Calculated properties

La5Si3 (space group I4/mcm) by optB88-vdW → La spin moment 0.00 μB